Simulation summary

tetragonal Cs5 N3 Se2 (I4/mcm) by DD-RSH-CAM with spin-orbit coupling => computed energy band gap 3.1 eV
SrTaS3 (Pma2) by r2SCAN+rVV10 => enthalpy of formation -1.6 eV atom⁻¹
hexagonal intermetallic WOs3 (P63/mmc) by r2SCAN => mass density 21.68 g/cm³, signed distance to the hull of all other phases (positive above) -48 meV per atom, cohesive energy per atom 8.13 eV atom⁻¹, density of states at the Fermi level 0.79 per eV per atom
monoclinic Cl2 F2 Th1 (C2/m) by r2SCAN => enthalpy of formation -3.5 eV atom⁻¹